AuBaBiPtSb (P2_1/m, monoclinic)
functional: r²SCAN+rVV10
volume: 26 Å³ per atom

EuTa2N4 (Cmcm)
functional: r²SCAN
volume: 12 Å³ per atom